Relaxed structures from a DFT study of interstitial H near the interface of pseudomorphic In0.5Ga0.5P on GaAs(001)

They can include metastable forms and reference structures, such as a clean host or a free molecule. Learned potentials proposed many of the starting structures, and made any amorphous part.

A periodic cell (As48Ga76HIn20P48, charge -1), relaxed in r2SCAN:
193
Lattice="11.3359 0 0 0 11.3359 0 0 0 33.8213" pbc="T T T"
Ga 2.834 2.833 0.625
Ga 8.501 2.835 0.626
Ga 2.832 8.502 0.626
Ga 8.501 8.502 0.626
Ga -0.001 0.002 0.659
Ga 5.666 0.001 0.658
Ga 5.666 5.669 0.659
Ga 11.334 5.67 0.659
As 1.406 1.44 2.054
As 7.071 1.44 2.054
As 4.261 4.229 2.054
As 9.928 4.231 2.056
As 1.403 7.108 2.056
As 7.072 7.108 2.054
As 4.261 9.899 2.054
As 9.929 9.898 2.054
Ga 2.832 0 3.456
Ga 8.5 0.001 3.453
Ga 0.003 2.838 3.494
Ga 5.668 2.836 3.497
Ga 2.829 5.665 3.453
Ga 8.498 5.669 3.457
Ga 5.666 8.504 3.494
Ga 11.334 8.505 3.498
As 4.243 1.412 4.884
As 9.916 1.411 4.878
As 1.419 4.262 4.891
As 7.089 4.259 4.89
As 4.244 7.074 4.878
As 9.912 7.079 4.886
As 1.421 9.927 4.89
As 7.089 9.928 4.885
Ga -0.001 0.009 6.311
Ga 5.665 0.003 6.307
Ga 2.834 2.833 6.313
Ga 8.515 2.837 6.305
Ga 5.658 5.668 6.312
Ga 11.33 5.673 6.318
Ga 2.83 8.488 6.305
Ga 8.5 8.503 6.309
As 1.396 1.437 7.722
As 7.093 1.421 7.705
As 9.925 4.248 7.728
As 4.233 4.269 7.723
As 1.417 7.081 7.727
As 7.079 7.087 7.717
As 4.249 9.908 7.704
As 9.919 9.923 7.717
Ga 8.499 0.001 9.142
Ga 5.674 2.851 9.106
Ga 8.502 5.669 9.139
Ga 5.667 8.505 9.141
Ga 11.334 8.502 9.138
Ga 2.816 11.328 9.104
Ga 0.052 2.906 9.192
Ga 2.762 5.616 9.193
As 4.295 1.373 10.455
As 9.921 1.437 10.528
As 4.234 7.086 10.528
As 7.08 4.25 10.554
As 9.934 7.072 10.552
As 1.416 9.92 10.553
As 7.101 9.9 10.558
As 1.537 4.129 10.68
Ga 0.053 5.615 11.904
Ga 11.303 11.334 11.95
Ga 5.663 0.006 11.958
Ga 8.511 2.831 11.975
Ga 5.669 5.702 11.95
Ga 2.837 8.494 11.976
Ga 8.517 8.486 11.966
Ga 3.254 2.415 12.392
H 4.221 1.468 13.338
As 1.32 1.377 13.429
As 7.096 1.415 13.382
As 9.91 4.287 13.373
As 4.274 4.364 13.427
As 1.395 7.081 13.374
As 7.094 7.085 13.389
As 4.239 9.924 13.383
As 9.904 9.923 13.388
Ga 2.818 0.014 14.814
Ga 8.5 0.012 14.818
Ga 5.647 2.844 14.763
Ga 11.293 2.857 14.787
Ga 2.812 5.715 14.832
Ga 8.493 5.666 14.826
Ga 5.657 8.506 14.773
Ga 11.334 8.509 14.781
As 4.255 1.448 16.229
As 9.92 1.444 16.236
As 1.402 4.234 16.215
As 7.077 4.22 16.23
As 4.261 7.121 16.237
As 9.925 7.111 16.217
As 1.407 9.887 16.233
As 7.065 9.906 16.215
Ga 5.658 0.01 17.619
Ga 5.673 5.666 17.614
Ga 11.333 5.67 17.614
Ga 8.495 8.508 17.645
Ga 0 11.332 17.615
Ga 2.832 2.837 17.654
Ga 8.498 2.842 17.666
Ga 2.827 8.505 17.667
P 7.138 7.006 18.95
P 9.856 10.008 18.95
P 1.466 1.335 18.951
P 7.135 1.334 18.957
P 4.191 4.343 18.951
P 9.866 4.342 18.958
P 1.468 6.997 18.958
P 4.192 10.01 18.957
Ga 2.83 0.007 20.383
Ga 8.497 0.003 20.384
In 5.661 2.838 20.36
In 11.335 2.837 20.364
Ga 2.831 5.669 20.386
Ga 8.5 5.674 20.382
In 5.665 8.506 20.361
In 11.33 8.506 20.357
P 4.116 1.436 21.796
P 9.784 1.434 21.794
P 1.547 4.237 21.798
P 7.212 4.24 21.791
P 4.117 7.103 21.795
P 9.785 7.104 21.795
P 1.543 9.907 21.791
P 7.213 9.906 21.796
In 5.665 0.003 23.196
In 11.333 0.002 23.196
Ga 2.832 2.836 23.225
Ga 8.498 2.838 23.219
In 5.666 5.67 23.196
In 11.333 5.671 23.195
Ga 2.83 8.506 23.219
Ga 8.499 8.505 23.222
P 1.531 1.418 24.633
P 7.199 1.42 24.631
P 4.133 4.254 24.633
P 9.799 4.254 24.631
P 1.531 7.088 24.631
P 7.199 7.087 24.632
P 4.131 9.922 24.631
P 9.8 9.922 24.632
Ga 2.831 0.002 26.044
Ga 8.499 0.003 26.043
Ga 2.832 5.671 26.043
Ga 8.499 5.67 26.044
In 5.666 2.836 26.058
In 11.333 2.836 26.056
In 5.665 8.504 26.056
In 11.334 8.504 26.057
P 4.132 1.407 27.47
P 9.8 1.407 27.47
P 1.532 4.265 27.469
P 7.2 4.265 27.471
P 4.132 7.075 27.47
P 9.8 7.075 27.47
P 1.532 9.932 27.471
P 7.2 9.933 27.469
In 5.666 0.002 28.917
In 11.334 0.002 28.917
Ga 2.832 2.836 28.866
Ga 8.5 2.836 28.867
In 5.666 5.67 28.917
In 11.334 5.67 28.917
Ga 2.832 8.503 28.867
Ga 8.5 8.504 28.866
P 1.546 1.445 30.307
P 7.215 1.445 30.308
P 4.118 4.226 30.307
P 9.786 4.226 30.308
P 1.547 7.113 30.308
P 7.214 7.113 30.307
P 4.118 9.893 30.308
P 9.786 9.894 30.307
Ga 2.832 0.001 31.704
Ga 8.501 0.001 31.705
Ga 2.832 5.669 31.705
Ga 8.5 5.669 31.705
In 5.667 2.836 31.751
In 11.335 2.836 31.752
In 5.666 8.503 31.752
In 11.334 8.504 31.752
P 4.189 1.327 33.147
P 9.856 1.328 33.149
P 7.145 4.343 33.149
P 4.188 6.995 33.149
P 9.856 6.995 33.148
P 1.477 10.011 33.149
P 7.145 10.011 33.149
P 1.477 4.343 33.15

A periodic cell (As48Ga76HIn20P48, charge -1), relaxed in r2SCAN:
193
Lattice="11.3359 0 0 0 11.3359 0 0 0 33.8213" pbc="T T T"
Ga 2.834 2.838 0.626
Ga 8.504 2.838 0.627
Ga 2.835 8.506 0.627
Ga 8.502 8.506 0.627
Ga 0.001 0.005 0.66
Ga 5.669 0.003 0.659
Ga 0.001 5.672 0.66
Ga 5.669 5.673 0.66
As 1.407 1.443 2.058
As 7.076 1.441 2.056
As 4.262 4.234 2.056
As 9.932 4.233 2.058
As 1.407 7.111 2.057
As 7.075 7.111 2.058
As 4.264 9.902 2.058
As 9.931 9.902 2.057
Ga 2.837 0.005 3.456
Ga 8.504 0.004 3.456
Ga 0.003 2.84 3.499
Ga 5.67 2.838 3.492
Ga 2.835 5.673 3.456
Ga 8.503 5.672 3.456
Ga 0.002 8.507 3.496
Ga 5.671 8.508 3.499
As 4.251 1.416 4.886
As 9.917 1.414 4.889
As 1.424 4.266 4.891
As 7.089 4.261 4.886
As 4.248 7.082 4.889
As 9.917 7.083 4.887
As 1.424 9.932 4.887
As 7.094 9.932 4.891
Ga 0.004 0.005 6.313
Ga 5.672 0.01 6.312
Ga 2.841 2.841 6.309
Ga 8.502 2.838 6.307
Ga 0.001 5.677 6.315
Ga 5.669 5.671 6.311
Ga 2.836 8.509 6.31
Ga 8.508 8.506 6.312
As 1.423 1.425 7.717
As 7.091 1.423 7.725
As 4.253 4.259 7.725
As 9.916 4.257 7.717
As 1.419 7.095 7.725
As 7.089 7.085 7.717
As 4.255 9.927 7.717
As 9.925 9.923 7.725
Ga 2.846 0.015 9.146
Ga 0.006 2.846 9.13
Ga 5.671 2.84 9.144
Ga 5.677 8.51 9.13
Ga 2.826 5.67 9.154
Ga 8.503 5.672 9.152
Ga 0.007 8.511 9.153
Ga 8.502 11.331 9.154
As 9.938 1.424 10.54
As 4.254 7.107 10.54
As 4.261 1.43 10.553
As 1.408 4.246 10.555
As 7.087 4.254 10.566
As 9.924 7.093 10.561
As 1.427 9.93 10.562
As 7.079 9.911 10.554
Ga 0.007 0.015 11.985
Ga 5.678 0.023 11.999
Ga 2.856 2.846 12.004
Ga 8.545 2.849 11.973
Ga 0.003 5.67 11.978
Ga 5.68 5.713 11.969
Ga 2.846 8.512 11.989
Ga 8.501 8.507 11.982
As 1.42 1.419 13.403
As 7.2 1.372 13.358
H 4.337 1.51 13.431
As 9.913 4.283 13.409
As 4.205 4.373 13.358
As 1.414 7.094 13.394
As 7.111 7.078 13.409
As 4.254 9.928 13.404
As 9.928 9.923 13.393
Ga 5.287 2.458 14.401
Ga 11.328 2.837 14.787
Ga 2.826 5.715 14.85
Ga 5.668 8.496 14.787
Ga 11.32 8.489 14.796
Ga 8.546 11.332 14.849
Ga 2.842 0.011 14.854
Ga 8.434 5.601 14.895
As 6.931 4.087 16.101
As 9.935 1.456 16.249
As 1.408 4.234 16.225
As 4.278 7.113 16.25
As 9.907 7.087 16.217
As 1.39 9.884 16.226
As 7.076 9.902 16.224
As 4.229 1.411 16.321
Ga 8.442 2.887 17.603
Ga 5.717 5.609 17.571
Ga 11.327 5.668 17.621
Ga 0 11.334 17.627
Ga 2.822 2.849 17.693
Ga 2.83 8.504 17.66
Ga 8.498 8.495 17.654
Ga 5.679 11.327 17.657
P 9.849 4.333 18.942
P 7.134 6.987 18.94
P 1.46 1.331 18.971
P 7.153 1.339 18.956
P 4.2 4.352 18.956
P 1.47 6.997 18.954
P 4.193 9.994 18.97
P 9.857 10.003 18.954
Ga 2.833 0.001 20.392
Ga 8.499 0.003 20.385
In 5.664 2.833 20.354
In 11.313 2.836 20.361
Ga 2.834 5.668 20.386
Ga 8.501 5.67 20.374
In 5.667 8.481 20.36
In 11.332 8.501 20.36
P 4.12 1.434 21.798
P 9.781 1.43 21.804
P 1.54 4.233 21.791
P 7.213 4.236 21.791
P 4.116 7.096 21.804
P 9.785 7.099 21.794
P 1.543 9.902 21.798
P 7.211 9.899 21.791
In 11.334 0 23.198
Ga 2.829 2.835 23.219
Ga 8.495 2.836 23.222
In 5.667 5.663 23.197
In 11.333 5.668 23.194
Ga 2.831 8.502 23.224
Ga 8.499 8.502 23.219
In 5.667 11.333 23.193
P 1.532 1.417 24.635
P 7.197 1.416 24.634
P 4.13 4.25 24.634
P 9.799 4.252 24.633
P 1.53 7.084 24.634
P 7.2 7.084 24.633
P 4.132 9.921 24.634
P 9.798 9.919 24.634
Ga 2.832 0.002 26.044
Ga 8.499 0.001 26.044
Ga 2.832 5.669 26.044
Ga 8.5 5.669 26.044
In 5.664 2.833 26.057
In 11.333 2.835 26.056
In 5.666 8.502 26.056
In 11.333 8.502 26.057
P 4.131 1.406 27.474
P 9.8 1.407 27.472
P 1.532 4.264 27.473
P 7.2 4.263 27.471
P 4.132 7.074 27.472
P 9.8 7.074 27.473
P 1.532 9.931 27.472
P 7.2 9.932 27.472
In 5.667 0.002 28.918
In 11.335 0.002 28.917
Ga 2.832 2.836 28.867
Ga 8.5 2.836 28.866
In -0.001 5.67 28.917
In 5.667 5.67 28.917
Ga 2.833 8.504 28.866
Ga 8.501 8.504 28.867
P 1.547 1.445 30.31
P 7.215 1.445 30.31
P 4.119 4.227 30.311
P 9.786 4.227 30.31
P 1.547 7.114 30.31
P 7.215 7.113 30.31
P 4.119 9.895 30.31
P 9.787 9.895 30.31
Ga 2.834 0.003 31.706
Ga 8.502 0.003 31.706
Ga 2.834 5.671 31.706
Ga 8.502 5.671 31.706
In 0 2.837 31.751
In 5.668 2.837 31.752
In 0 8.505 31.752
In 5.668 8.505 31.751
P 4.19 1.33 33.151
P 9.858 1.33 33.151
P 1.478 4.345 33.151
P 7.147 4.345 33.152
P 4.19 6.998 33.151
P 9.857 6.998 33.152
P 1.479 10.013 33.152
P 7.147 10.012 33.151

A periodic cell (As48Ga76HIn20P48, net moment 1 μB), relaxed in r2SCAN:
193
Lattice="11.3359 0 0 0 11.3359 0 0 0 33.8213" pbc="T T T"
Ga 2.834 2.833 0.619
Ga 8.502 2.835 0.619
Ga 2.833 8.503 0.618
Ga 8.502 8.502 0.619
Ga 0 0 0.651
Ga 5.667 0.001 0.653
Ga -0.001 5.668 0.653
Ga 5.669 5.668 0.653
As 1.405 1.438 2.052
As 7.073 1.44 2.051
As 4.263 4.229 2.051
As 9.93 4.231 2.053
As 1.405 7.108 2.051
As 7.075 7.107 2.053
As 4.261 9.897 2.051
As 9.931 9.897 2.051
Ga 2.833 -0.001 3.444
Ga 8.503 0.002 3.44
Ga 2.836 5.67 3.44
Ga 8.503 5.67 3.449
Ga 0.002 2.836 3.485
Ga 5.669 2.836 3.487
Ga -0.001 8.502 3.487
Ga 5.669 8.504 3.485
As 4.246 1.409 4.879
As 9.912 1.413 4.878
As 1.423 4.265 4.877
As 7.091 4.261 4.885
As 4.25 7.076 4.878
As 9.916 7.079 4.888
As 1.421 9.926 4.882
As 7.095 9.928 4.877
Ga 5.676 0.003 6.29
Ga 11.328 0 6.293
Ga 2.836 2.842 6.286
Ga 8.506 2.837 6.299
Ga 0.004 5.671 6.305
Ga 5.671 5.672 6.303
Ga 2.833 8.495 6.29
Ga 8.504 8.506 6.302
As 1.405 1.432 7.694
As 7.083 1.423 7.712
As 4.255 4.249 7.712
As 9.922 4.254 7.721
As 1.424 7.089 7.723
As 7.088 7.09 7.721
As 4.264 9.907 7.694
As 9.921 9.925 7.723
Ga 2.877 0.043 9.065
Ga 11.333 2.833 9.139
Ga 5.684 2.851 9.135
Ga 2.83 5.653 9.129
Ga 8.512 5.679 9.142
Ga 0.019 8.521 9.149
Ga 5.667 8.5 9.139
Ga 8.486 11.333 9.129
As 4.27 1.438 10.537
As 9.889 1.429 10.545
As 4.261 7.056 10.545
As 1.412 4.244 10.557
As 7.094 4.26 10.559
As 9.929 7.097 10.565
As 7.079 9.913 10.557
As 1.574 10.075 10.716
H 2.493 10.994 11.689
Ga 11.25 0.04 12.017
Ga 2.826 2.821 11.972
Ga 8.486 2.835 11.982
Ga 5.668 5.652 11.978
Ga 11.323 5.654 11.974
Ga 2.874 8.416 12.022
Ga 8.487 8.49 11.978
Ga 5.655 11.329 11.969
As 1.4 1.421 13.408
As 7.079 1.4 13.393
As 4.237 4.248 13.393
As 9.905 4.252 13.399
As 1.406 7.045 13.411
As 7.082 7.068 13.399
As 4.258 9.906 13.408
As 9.883 9.912 13.411
Ga 5.66 2.826 14.791
Ga 11.332 2.845 14.807
Ga 2.832 5.651 14.848
Ga 8.496 5.662 14.836
Ga 5.678 8.498 14.807
Ga 11.331 8.498 14.795
Ga 2.824 11.326 14.823
Ga 8.485 11.334 14.848
As 4.253 1.43 16.223
As 9.924 1.438 16.23
As 1.4 4.227 16.246
As 7.066 4.222 16.226
As 4.261 7.101 16.23
As 9.925 7.102 16.229
As 1.4 9.892 16.227
As 7.071 9.892 16.246
Ga 5.663 5.661 17.631
Ga 11.33 5.669 17.637
Ga 5.657 11.332 17.632
Ga 11.329 11.332 17.628
Ga 2.83 2.824 17.666
Ga 8.494 2.83 17.664
Ga 2.829 8.496 17.662
Ga 8.502 8.496 17.671
P 1.467 1.325 18.957
P 7.133 1.328 18.956
P 4.191 4.329 18.956
P 9.856 4.332 18.956
P 1.468 6.999 18.959
P 7.136 6.994 18.957
P 4.187 9.998 18.957
P 9.862 10 18.959
In 5.663 2.83 20.374
In 11.331 2.83 20.37
Ga 2.83 5.663 20.391
Ga 8.497 5.663 20.394
In 5.663 8.497 20.37
In 11.333 8.5 20.376
Ga 2.828 11.33 20.394
Ga 8.497 11.333 20.391
P 4.115 1.426 21.797
P 9.783 1.427 21.796
P 1.543 4.233 21.795
P 7.211 4.233 21.798
P 4.116 7.095 21.796
P 9.784 7.095 21.797
P 1.544 9.902 21.801
P 7.211 9.901 21.795
Ga 2.83 2.83 23.226
Ga 8.498 2.83 23.227
In 5.664 5.665 23.204
In 11.332 5.664 23.203
Ga 2.831 8.498 23.228
Ga 8.498 8.499 23.226
In 5.664 11.332 23.203
In 11.331 11.334 23.205
P 1.53 1.415 24.634
P 7.198 1.414 24.633
P 4.13 4.247 24.633
P 9.798 4.247 24.633
P 1.531 7.082 24.633
P 7.199 7.083 24.633
P 4.131 9.915 24.634
P 9.797 9.915 24.633
Ga 2.831 5.665 26.046
Ga 8.499 5.666 26.046
Ga 2.831 11.333 26.046
Ga 8.499 11.333 26.046
In 5.665 2.832 26.06
In 11.333 2.832 26.061
In 5.665 8.499 26.061
In 11.333 8.5 26.06
P 4.131 1.403 27.47
P 9.799 1.403 27.47
P 1.531 4.261 27.471
P 7.199 4.261 27.47
P 4.131 7.07 27.47
P 9.799 7.071 27.47
P 1.531 9.929 27.47
P 7.199 9.929 27.471
Ga 2.832 2.833 28.866
Ga 8.5 2.832 28.866
In 5.666 5.666 28.917
In 11.334 5.667 28.917
Ga 2.832 8.5 28.866
Ga 8.5 8.501 28.866
In 5.666 11.335 28.917
In 11.334 11.334 28.917
P 1.546 1.442 30.307
P 7.214 1.442 30.307
P 4.118 4.223 30.307
P 9.786 4.223 30.307
P 1.547 7.11 30.307
P 7.214 7.11 30.307
P 4.118 9.891 30.307
P 9.785 9.891 30.307
Ga 2.833 -0.001 31.7
Ga 8.5 -0.001 31.702
In 5.667 2.834 31.748
In 11.335 2.833 31.748
Ga 2.833 5.667 31.702
Ga 8.501 5.668 31.701
In 5.667 8.502 31.748
In 11.335 8.501 31.747
P 4.188 1.326 33.147
P 9.856 1.327 33.148
P 1.477 4.341 33.148
P 7.146 4.341 33.147
P 4.189 6.994 33.148
P 9.857 6.994 33.147
P 1.478 10.009 33.146
P 7.145 10.009 33.148

A periodic cell (As48Ga76HIn20P48, net moment 1 μB), relaxed in r2SCAN:
193
Lattice="11.3359 0 0 0 11.3359 0 0 0 33.8213" pbc="T T T"
Ga 2.837 2.832 0.623
Ga 8.504 2.832 0.622
Ga 2.835 8.5 0.622
Ga 8.504 8.5 0.623
Ga 5.671 -0.001 0.655
Ga 0.002 5.667 0.656
Ga 5.67 5.666 0.657
Ga 0.002 11.334 0.657
As 1.409 1.435 2.055
As 7.076 1.437 2.056
As 4.265 4.227 2.057
As 9.932 4.227 2.054
As 1.408 7.104 2.056
As 7.076 7.104 2.055
As 4.263 9.896 2.052
As 9.933 9.895 2.057
Ga 2.836 5.665 3.449
Ga 8.505 5.665 3.447
Ga 2.838 11.332 3.448
Ga 8.505 11.334 3.449
Ga 0.003 2.832 3.487
Ga 5.671 2.831 3.492
Ga 0.003 8.499 3.492
Ga 5.668 8.502 3.485
As 4.25 1.404 4.886
As 9.92 1.407 4.884
As 1.424 4.253 4.884
As 7.095 4.257 4.886
As 4.249 7.078 4.881
As 9.916 7.072 4.886
As 1.427 9.923 4.886
As 7.089 9.924 4.881
Ga 0.008 -0.001 6.301
Ga 2.835 2.827 6.298
Ga 8.508 2.831 6.299
Ga 0.003 5.662 6.303
Ga 5.672 5.672 6.297
Ga 2.838 8.497 6.302
Ga 8.498 8.498 6.293
Ga 5.673 11.332 6.306
As 1.423 1.412 7.723
As 7.091 1.418 7.717
As 9.924 4.245 7.721
As 4.253 4.253 7.701
As 1.417 7.08 7.717
As 7.088 7.083 7.719
As 4.255 9.914 7.72
As 9.916 9.916 7.701
Ga 8.517 0 9.129
Ga 0.005 2.829 9.138
Ga 5.67 2.847 9.116
Ga 2.834 5.654 9.129
Ga 8.506 5.664 9.138
Ga 5.671 8.499 9.136
Ga 11.323 8.5 9.115
Ga 2.842 11.328 9.147
As 4.275 1.434 10.534
As 4.267 7.057 10.544
As 1.401 9.894 10.534
As 7.114 9.902 10.544
As 9.931 1.411 10.559
As 1.424 4.238 10.559
As 7.092 4.241 10.55
As 9.928 7.079 10.55
Ga 5.745 0.04 11.926
Ga 2.794 8.424 11.929
Ga 2.844 2.819 11.98
Ga 8.514 2.834 11.972
Ga 0 5.655 11.968
Ga 5.681 5.652 11.973
Ga 8.519 8.489 11.977
Ga 0.015 11.326 11.976
H 3.119 11.05 12.34
As 4.078 10.094 13.227
As 1.408 1.423 13.409
As 7.113 1.417 13.404
As 4.247 4.256 13.394
As 9.905 4.269 13.394
As 1.413 7.053 13.404
As 7.089 7.077 13.386
As 9.917 9.927 13.394
Ga 5.669 2.836 14.788
Ga 11.321 2.849 14.786
Ga 2.837 5.658 14.845
Ga 8.496 5.675 14.834
Ga 5.661 8.51 14.771
Ga 11.334 8.502 14.788
Ga 8.512 11.333 14.845
Ga 2.788 0.047 14.918
As 9.932 1.446 16.233
As 1.399 4.228 16.233
As 7.07 4.232 16.227
As 4.259 7.115 16.224
As 9.928 7.111 16.227
As 7.067 9.9 16.224
As 4.275 1.456 16.254
As 1.389 9.885 16.254
Ga 11.325 0.005 17.643
Ga 5.664 5.672 17.629
Ga 11.334 5.672 17.631
Ga 5.674 11.335 17.64
Ga 2.83 2.845 17.677
Ga 8.498 2.837 17.665
Ga 2.835 8.496 17.674
Ga 8.499 8.507 17.663
P 1.472 1.334 18.961
P 7.141 1.335 18.962
P 4.193 4.343 18.964
P 9.861 4.338 18.956
P 1.47 7 18.962
P 7.139 7.003 18.954
P 4.195 10.005 18.96
P 9.858 10.007 18.965
Ga 2.833 0.001 20.397
Ga 8.5 0.003 20.401
In 5.666 2.836 20.375
In 11.333 2.837 20.374
Ga 2.832 5.671 20.4
Ga 8.5 5.67 20.392
In -0.001 8.505 20.376
In 5.668 8.502 20.375
P 4.119 1.432 21.801
P 9.788 1.434 21.801
P 1.546 4.238 21.801
P 7.215 4.239 21.798
P 4.12 7.102 21.801
P 9.786 7.101 21.798
P 1.548 9.907 21.801
P 7.213 9.906 21.801
In 0 0.002 23.208
In 5.666 0.001 23.209
Ga 2.833 2.835 23.231
Ga 8.501 2.837 23.23
In 5.668 5.669 23.207
In 11.334 5.67 23.207
Ga 2.834 8.504 23.232
Ga 8.501 8.503 23.23
P 1.534 1.418 24.637
P 7.202 1.419 24.636
P 4.134 4.251 24.636
P 9.801 4.252 24.637
P 1.534 7.086 24.636
P 7.202 7.086 24.637
P 4.133 9.919 24.638
P 9.802 9.919 24.636
Ga 8.502 0.001 26.05
Ga 2.834 5.668 26.05
Ga 2.834 0.001 26.051
In 0 2.835 26.064
In 5.668 2.835 26.064
Ga 8.502 5.669 26.051
In 0 8.503 26.064
In 5.668 8.502 26.065
P 4.135 1.405 27.474
P 9.802 1.405 27.474
P 1.535 4.263 27.474
P 7.203 4.263 27.474
P 4.134 7.072 27.474
P 9.802 7.073 27.474
P 1.535 9.931 27.474
P 7.203 9.931 27.474
In 0.001 0 28.921
In 5.669 0 28.921
Ga 2.835 2.834 28.87
Ga 8.503 2.834 28.87
In 0.001 5.668 28.921
In 5.669 5.668 28.921
Ga 2.835 8.501 28.87
Ga 8.502 8.502 28.869
P 1.55 1.443 30.311
P 7.218 1.442 30.311
P 4.121 4.224 30.311
P 9.789 4.224 30.311
P 1.55 7.11 30.311
P 7.218 7.111 30.311
P 4.121 9.891 30.311
P 9.789 9.892 30.311
Ga 2.835 -0.001 31.705
Ga 2.836 5.667 31.705
Ga 8.503 5.667 31.705
Ga 8.504 11.335 31.705
In 0.001 2.833 31.752
In 5.669 2.833 31.751
In 0.001 8.501 31.751
In 5.669 8.501 31.752
P 4.192 1.326 33.151
P 9.86 1.325 33.152
P 1.481 4.34 33.152
P 7.148 4.34 33.151
P 4.191 6.992 33.151
P 9.86 6.993 33.151
P 1.48 10.007 33.15
P 7.149 10.008 33.151

A periodic cell (As48Ga76HIn20P48, net moment 1 μB), relaxed in r2SCAN:
193
Lattice="11.3359 0 0 0 11.3359 0 0 0 33.8213" pbc="T T T"
Ga 2.837 2.83 0.625
Ga 8.504 2.831 0.624
Ga 2.835 8.499 0.624
Ga 8.504 8.499 0.624
Ga 0.002 5.665 0.657
Ga 5.67 5.665 0.658
Ga 0.001 11.333 0.658
Ga 5.669 11.334 0.657
As 1.409 1.434 2.058
As 7.076 1.435 2.057
As 4.266 4.225 2.058
As 9.933 4.226 2.058
As 1.408 7.103 2.058
As 7.077 7.103 2.058
As 4.264 9.894 2.057
As 9.933 9.893 2.058
Ga 2.836 5.662 3.449
Ga 8.504 11.332 3.449
Ga 0.004 2.83 3.491
Ga 5.673 2.831 3.494
Ga 8.505 5.664 3.452
Ga 0.003 8.497 3.494
Ga 5.67 8.499 3.491
Ga 2.836 11.33 3.453
As 4.248 1.406 4.886
As 9.919 1.404 4.884
As 1.424 4.255 4.888
As 7.097 4.254 4.892
As 4.25 7.071 4.884
As 9.918 7.072 4.89
As 1.426 9.918 4.892
As 7.093 9.922 4.887
Ga 2.837 2.83 6.302
Ga 8.517 2.83 6.304
Ga 0.004 5.663 6.311
Ga 5.673 5.666 6.304
Ga 2.837 8.486 6.304
Ga 8.505 8.497 6.303
Ga 0.001 11.329 6.304
Ga 5.67 11.333 6.302
As 1.413 1.416 7.716
As 7.094 1.412 7.713
As 9.932 4.243 7.732
As 4.253 4.252 7.716
As 1.422 7.072 7.732
As 7.089 7.081 7.722
As 4.257 9.906 7.712
As 9.924 9.911 7.722
Ga 5.684 2.844 9.115
Ga 8.509 5.664 9.14
Ga 0.003 8.494 9.139
Ga 5.675 8.499 9.136
Ga 2.823 11.318 9.115
Ga 8.503 11.328 9.137
Ga 0.019 2.833 9.157
Ga 2.834 5.648 9.157
As 4.274 1.394 10.495
As 9.913 1.419 10.551
As 1.458 4.206 10.598
As 7.085 4.25 10.555
As 4.25 7.093 10.551
As 9.935 7.071 10.559
As 1.414 9.915 10.555
As 7.096 9.904 10.556
Ga 8.5 2.833 11.978
Ga 0.019 5.648 11.974
Ga 5.679 5.691 11.96
Ga 2.834 8.503 11.978
Ga 8.512 8.49 11.974
Ga 5.669 11.334 11.958
Ga 11.312 11.324 11.96
Ga 2.913 2.754 12.06
H 3.997 1.69 13.081
As 1.357 1.393 13.413
As 7.079 1.415 13.386
As 4.259 4.325 13.412
As 9.903 4.268 13.392
As 1.412 7.087 13.392
As 7.09 7.087 13.397
As 4.239 9.938 13.386
As 9.902 9.926 13.396
Ga 2.817 0.008 14.829
Ga 8.49 0.009 14.829
Ga 5.657 2.849 14.783
Ga 11.305 2.849 14.803
Ga 2.818 5.7 14.848
Ga 8.494 5.673 14.838
Ga 5.659 8.514 14.784
Ga 11.328 8.508 14.793
As 4.253 1.448 16.22
As 9.916 1.44 16.234
As 1.399 4.234 16.225
As 7.072 4.23 16.23
As 4.263 7.122 16.234
As 9.925 7.112 16.227
As 1.401 9.895 16.231
As 7.065 9.903 16.224
Ga 5.659 0.009 17.623
Ga 11.331 0.001 17.628
Ga 5.666 5.672 17.628
Ga 11.33 5.672 17.629
Ga 2.829 2.838 17.66
Ga 8.494 2.839 17.669
Ga 2.828 8.508 17.669
Ga 8.495 8.508 17.659
P 1.467 1.337 18.952
P 7.132 1.336 18.956
P 4.189 4.341 18.952
P 9.86 4.34 18.956
P 1.468 7.003 18.956
P 7.136 7.006 18.954
P 4.191 10.012 18.955
P 9.856 10.007 18.954
Ga 2.829 0.006 20.391
Ga 8.495 0.003 20.39
In 5.66 2.839 20.37
In 11.332 2.837 20.371
Ga 2.829 5.671 20.391
Ga 8.498 5.673 20.391
In 5.663 8.507 20.369
In 11.33 8.506 20.37
P 4.115 1.435 21.797
P 9.783 1.433 21.794
P 1.545 4.239 21.797
P 7.211 4.24 21.794
P 4.117 7.102 21.794
P 9.784 7.102 21.796
P 1.544 9.908 21.794
P 7.212 9.908 21.796
In 5.664 0.003 23.203
In 11.332 0.003 23.203
Ga 2.83 2.837 23.228
Ga 8.498 2.837 23.225
In 5.664 5.671 23.203
In 11.333 5.67 23.204
Ga 2.83 8.505 23.225
Ga 8.498 8.504 23.227
P 1.531 1.419 24.634
P 7.199 1.419 24.633
P 4.132 4.253 24.634
P 9.799 4.252 24.633
P 1.532 7.087 24.633
P 7.199 7.087 24.634
P 4.131 9.92 24.633
P 9.799 9.92 24.634
Ga 2.831 0.001 26.047
Ga 8.499 0.001 26.047
Ga 2.832 5.67 26.047
Ga 8.5 5.669 26.047
In 5.666 2.836 26.062
In 11.333 2.835 26.061
In 5.665 8.504 26.061
In 11.334 8.503 26.061
P 4.132 1.405 27.472
P 9.8 1.405 27.472
P 1.533 4.263 27.472
P 7.201 4.263 27.473
P 4.133 7.073 27.472
P 9.8 7.073 27.472
P 1.533 9.931 27.473
P 7.201 9.931 27.472
In 5.667 0 28.919
In 11.335 0 28.919
Ga 2.833 2.834 28.868
Ga 8.501 2.834 28.869
In -0.001 5.668 28.92
In 5.667 5.668 28.919
Ga 2.833 8.502 28.869
Ga 8.501 8.502 28.868
P 1.548 1.442 30.31
P 7.216 1.442 30.31
P 4.12 4.223 30.31
P 9.788 4.223 30.311
P 1.548 7.11 30.311
P 7.216 7.11 30.31
P 4.12 9.891 30.31
P 9.787 9.891 30.31
Ga 2.834 5.666 31.706
Ga 8.502 5.666 31.705
Ga 2.834 11.334 31.705
Ga 8.502 11.334 31.706
In 0.001 2.833 31.752
In 5.668 2.833 31.751
In 0 8.501 31.751
In 5.668 8.501 31.752
P 4.191 1.324 33.151
P 9.859 1.324 33.152
P 1.48 4.338 33.153
P 7.148 4.339 33.152
P 4.191 6.992 33.152
P 9.859 6.992 33.152
P 1.48 10.007 33.152
P 7.148 10.007 33.153
